We ran RPBE//rev-vdW-DF2 on cubic TaC (remark: not checked against measurements) and found that its formation free energy at 200 °C including harmonic vibrational contributions is -0.588 eV atom⁻¹, its formation free energy at 300 °C including harmonic vibrational contributions is -0.587 eV atom⁻¹ and its formation free energy at 400 °C including harmonic vibrational contributions is -0.586 eV atom⁻¹.